We ran PBEsol on Nb substituting for In in delafossite CuInO2 (R-3m) (1 in 7) (remark: doubtful) and found that its net magnetic moment of the simulation cell (spin only) is 0.416 μ_B and its largest atomic spin magnetic moment is 0.266 μ_B. When a Cd-for-Ga substitution (6-fold site) in alpha-Ga4GeO8 (1 in 8) is calculated with r2SCAN+rVV10, the net magnetic moment of the simulation cell (spin only) is 1 μ_B and the largest atomic spin magnetic moment is 0.234 μ_B.